Calculated properties

C9H10N3O9Sm [P-1] by r²SCAN+rVV10 => bulk modulus 24 GPa
Ba4MnRuO8 [Cmmm] by r²SCAN+U => bulk modulus 106 GPa
LuNiGe [Pnma] by DFT-r2SCAN => bulk modulus 124 GPa
CoTeO$_4$ [P2$_1$/c, No. 14] by r²SCAN+U => bulk modulus 160 GPa
V$_2$FeRh$_3$ [Cmmm, No. 65] by DFT-r2SCAN => bulk modulus 219 GPa
ZrC$_5$H$_5$Br$_3$ [P-1, No. 2] by r²SCAN+rVV10 => bulk modulus 16 GPa
Y$_5$GaTe$_4$ [I4/m, No. 87] by r²SCAN+rVV10 => bulk modulus 64 GPa
Ti(SO$_4$)$_2$ [R3, No. 146] by DFT-r2SCAN => bulk modulus 47 GPa
Mg3Rh3Zn2B [P-62m] by DFT-r2SCAN => bulk modulus 132 GPa
Ca$_3$AlN$_3$ [P2$_1$/c, No. 14] by DFT-r2SCAN => bulk modulus 103 GPa
LaYSbAs [R3m, No. 160] by r²SCAN+rVV10 => bulk modulus 68 GPa
tetragonal Ba2 Mn3 O8 Y1 [P4/mmm] by r²SCAN+U => bulk modulus 143 GPa
Hf$_2$FePdSb$_2$ [I-42d, No. 122] by DFT-r2SCAN => bulk modulus 145 GPa
C$_{18}$H$_{14}$N$_4$ [P-1, No. 2] by r²SCAN+rVV10 => bulk modulus 15 GPa
IrPTe [Pca2$_1$, No. 29] by DFT-r2SCAN => bulk modulus 164 GPa
Ag$_2$MnSiS$_4$ [I-42m, No. 121] by DFT-r2SCAN => bulk modulus 64 GPa